crystal	system	method	remark	shortest bond length Cl-Pd (to the surface) [Å]	longest bond length Cl-Pd (to the surface) [Å]	height above the adsorbate-free surface's top heavy atom [Å]
bare Pd(111)	Cl atom (bonded to 3 Pd of the surface) of the adsorbed product of the step MoCl5 → MoCl4* + Cl*, coverage 0.95 per nm²	r²SCAN+rVV10	may be in another magnetic state; the product may have lower forms	2.43	2.44	1.8